Au<sub>2</sub>In in P6<sub>3</sub>/mmc, no. 194, pressure: 15 GPa
functional: PBE+D3(BJ)
density of states within about 0.2 eV of the Fermi level: 0.213 states/eV per atom

N<sub>3</sub>Nb<sub>2</sub>Ta in P-3m1, no. 164
functional: LAK
density of states within about 0.2 eV of the Fermi level: 0.410 states/eV per atom

Ag<sub>2</sub>Sn<sub>2</sub>SrZr in R3m, no. 160, -0.8% (0001) biaxial strain
functional: AM05
density of states within about 0.2 eV of the Fermi level: 0.199 states/eV per atom
energy relative to the unstrained cell: 1.290 meV/atom
mean in-plane stress, positive in tension: -1.032 GPa

zirconium(III) chloride (ZrCl<sub>3</sub>) in P6<sub>3</sub>/mcm, no. 193, -1% (11-20) biaxial strain
functional: PBEsol
remark: doubtful
density of states within about 0.2 eV of the Fermi level: 0.393 states/eV per atom